{"formula": "SrPbSiO3(SeO3)", "sg": "Cm", "xc": "r²SCAN", "total magnetic moment per atom [μB per atom]": 0.00}
{"formula": "Na4Ni2Mn3O10", "sg": "#5", "xc": "PBE", "formation energy from the elements [eV atom⁻¹]": -1.54}
{"formula": "MgFe5O8", "sg": "#216", "xc": "r2SCAN+U", "maximum atomic magnetic moment μ_max [μ_B]": 4.02, "μ_0M [T]": 1.22, "energy advantage of parallel spin alignment over the best alternative arrangement [meV per magnetic atom]": -62}
{"formula": "FeCo2NiAl2", "sg": "#164", "xc": "r²SCAN", "volume per atom [Å3/atom]": 11.6}